First-principles data

* K5Pb3CuI12 [P1]: HSEsol average volume per atom 46.4 Å³ per atom